HSE06-D3(BJ)//r²SCAN+rVV10 gives the etch step (*O)2SiF2 + Cl2(g) → (*O)SiClF2 + *OCl (Cl2 breaking the Si-O back bond; once the site has reacted with 1 HF) on α-quartz SiO<sub>2</sub>(10-10) at 7.6 vicinal silanol groups/nm² (1.31 nm² surface cell) a calculated HOMO–LUMO gap of the thin slab before the step, including surface states of 7.31 eV, a highest occupied orbital energy of the initial slab on the absolute vacuum scale of -9.23 eV, an E<sub>LUMO</sub> (slab, before reaction, vs. vacuum) of -1.92 eV, a calculated electronic band gap of the thin slab in the transition structure, with surface states included of 4.61 eV and a calculated thin-slab energy gap with the products still on the surface, taking surface states into account of 5.66 eV.

RPBE//rev-vdW-DF2 predicts that the reaction Ru(EtCp)(dmpd)* + O* → Ru(EtCp)* + CH3C(CH2)CHC(CH3)CH2O* on Ru(10-11) (dmpd: 2,4-dimethylpentadienyl) (remark: this method puts whole depositions too far uphill) has a reaction energy at infinite separation of the adsorbed species of -1.90 eV.

PBEsol on HSE06 geometries gives a Lu–Sn defect pair (Lu<sub>Hf</sub>–Sn<sub>Hf</sub>) in baddeleyite-type HfO<sub>2</sub> (charge 0, spin 1/2, about C1 symmetry, nucleus: Hf with 7 O at 2.03 to 2.21 Å, 2.21 Å from the atom with the most spin) a Voronoi atomic spin population ρ of -0.004 electrons.

HSE06-D3(BJ)//r²SCAN+rVV10 gives the etch step (*Ge)2(*GeCl)SiCl + Cl(g) → (*Ge)(*GeCl)SiCl2 + *Ge• (Cl• breaking the Si-Ge back bond, from the Si side; Ge in place of three of the site's Si neighbours) on mono-Cl-terminated Si(100)-(2×1) (one Cl bonded to each dimer atom) (1.18 nm² surface cell) (remark: this method missed its lab check on barriers; a structure isn't fully relaxed; its electronic state is in doubt; semilocal DFT tends to lower or remove radicals' barriers; the saddle covers only part of the step; the saddle may be that of another motion) a forward activation barrier from an intermediate state of 0.50 eV.

PBEsol ΔSCF on r²SCAN+rVV10 geometries gives a Cl atom (in Cl3Ti; bonded to Ti) of the adsorbed product of the step N-H* + TiCl4 → N-TiCl3* + HCl on AlN(10-10), with one NH2 on each top Al and one H on each top N (coverage 1.08 per nm²) (remark: not checked against measurements; the product may have lower forms) a Cl 2p3/2 core-level shift (CLS) from the line of Cl bound to Ti in gas-phase TiCl<sub>4</sub> of -4.59 eV.

r2SCAN predicts that an O atom (bonded to 3 In; 3.63 Å from the defect) at an O vacancy (charge +2; the missing O was bonded to 3 In and 1 Zn; nearest metals Zn at 1.8 Å, In at 2.5 Å, In at 2.7 Å, In at 2.7 Å and Zn at 3.0 Å) in amorphous ternary oxide containing indium and zinc in a mole ratio of 1 to 1 (remark: not checked against measurements; a learned potential made the glass; includes a lasting rearrangement of the glass; without the cell's charged background, about 0.2 eV higher per unit of positive charge; with the core hole its sign may differ) has an initial-state contribution to the O 1s binding energy shift from the average over O atoms in the defect-free film of -0.33 eV and an O 1s binding energy shift in the initial-state approximation, relative to the same atom without the defect of -0.22 eV.

HSE06 gives Ga on In's site next to interstitial F in bixbyite In2O3 (Ia-3) (charge 0, spin 1/2, on the In site with 6 O at a mean 2.18 Å, about C1 symmetry, nucleus: In with 6 O at 2.12 to 2.32 Å, 2.32 Å from the atom with the most spin) a ¹¹⁵In nuclear quadrupole coupling constant of -138 MHz, an electric field gradient asymmetry parameter of 0.80, a Voronoi atomic spin population ρ of -0.004 electrons, an integrated s spin density inside the atomic PAW sphere of -0.002 electrons and an integrated p spin density inside the atomic PAW sphere of -0.003 electrons.

HISS predicts that a vacancy of O next to a vacancy of O in α-Al2O3 (R-3c) (net spin 0 μB at charge +2 and 1 μB at charge +1) (remark: this method missed its lab check) has a (+1/+2) CTL above the VBM of 4.46 eV and a (+1/+2) CTL below the CBM of 4.98 eV.

r²SCAN + one-dimensional multiphonon theory with HSE06 coupling predicts that an Al–In defect pair (Al<sub>Ge</sub>–In<sub>Ge</sub>) in diamond-cubic Ge (Fd-3m) (net magnetization 1 μB (q = -1), 0 μB (q = -2)) (remark: the pair isn't bound at some charges; such values missed their lab check badly, and real capture can be far faster) has an electron trapping cross-section at room temperature, direct multiphonon mechanism, trap charge -1 before capture of 4.2e-17 cm².

r2SCAN gives near-interface oxygen vacancy in a-La<sub>2</sub>O<sub>3</sub>/a-SiO<sub>2</sub> (5.8 Å deep in the a-SiO<sub>2</sub> layer measured from interface 2, bonded to 2 Si) (remark: one site in one model; a metastable level in HSE06; includes a wider rearrangement of the stack; not converged with the cell's size; an unsure charge correction; the same calculation in HSE06 missed its lab check) a (+2/+1) charge transition level above the VBM of amorphous La<sub>2</sub>O<sub>3</sub> of 3.47 eV.

r²SCAN on HSE06 geometries gives a Nb–Zn defect pair (Nb<sub>Sn</sub>–Zn<sub>Sn</sub>) in rutile SnO<sub>2</sub> (charge 0, spin 1/2, about Cs symmetry, nucleus: Sn with 6 O at 2.05 to 2.07 Å, 4.8 Å from the atom with the most spin, mean of 2 alike) (remark: the isotropic part lacks core polarization) an a<sub>iso</sub>(¹¹⁹Sn) of 21.7 MHz and an axial component b of the tin-119 hyperfine tensor (A∥ = A<sub>iso</sub> + 2b) of -0.63 MHz.

RPBE//rev-vdW-DF2 gives the elementary step HCOOH* → HCO* + OH* over Rh(211) at an (EtCp) precoverage of 1.7 per nm² (surface cell area 1.78 nm²) an activation barrier relative to the adsorbed reactant of 0.76 eV and an activation energy of the reverse reaction from the separately adsorbed products of 1.30 eV.

harmonic transition-state theory on optB88-vdW//rev-vdW-DF2 predicts that H transfer to the surface (SiH<sub>2</sub>I<sub>2</sub>* → SiHI<sub>2</sub>* + H*) on the Si-terminated (112) slab of tetragonal WSi<sub>2</sub> with a preadsorbed I layer of 5.6 atoms nm⁻² (surface cell area 1.24 nm²) (remark: the same calculation in rev-vdW-DF2 missed its lab check on clean surfaces' barriers; the layer has a lower arrangement that the search missed; the barrier may be too high, as the path starts above the reactants' lowest state; the surface itself rearranges; the layer rearranges into a higher form than its reference, and a lower one may exist; may include a further rebuilding of the surface; a lower path, on which other bonds change too, may exist) has a common logarithm of the reaction probability per surface collision from the gas phase at 300 °C, layer blocking not included of -20.1.

r2SCAN predicts that Y at the coincidence interface of Cu(111) with bcc Ta(110) (one solute atom per 0.78 nm², matched at 14:10 surface cells, rotated by 10.2°, Ta strained by 3.1% and -2.7%) (remark: not checked against measurements; an idealized interface, with no sites tried inside the Ta) has an impurity segregation energy from substitutional solution in bulk copper, energetically most favourable site (negative if bound) of -0.52 eV.

r²SCAN-D4//ωB97X-D3(BJ) predicts that the gas-phase reaction MoCp2 + Si(NH2)(OSiH3)3 → MoH(NHSi(OSiH3)3)Cp2 (second reactant: a molecular model of an amino group on oxide; surface modeled: silicon oxynitride) (remark: not checked against measurements) has an enthalpic barrier at 298 K from infinitely separated reactants along the triplet reaction path of 107.0 kJ mol⁻¹.

HSE06-D3(BJ)//r²SCAN+rVV10 with a ωB97M-V cluster correction gives the reaction N-H* + TiCp(NMe2)3 → N-Ti(C5H5)(NMe2)2* + HNMe2 (first ligand exchange) on NH<sub>2</sub>/NH-terminated β-Si<sub>3</sub>N<sub>4</sub>(0001) (6.0 and 6.0 nm⁻², respectively) (1.50 nm² supercell) (remark: r2SCAN+rVV10 missed its lab check on barriers) an activation energy from the adsorbed state of 1.60 eV, a saddle-point energy relative to the reactant asymptote of 0.73 eV and a reverse energy barrier from the product state before desorption of 0.17 eV.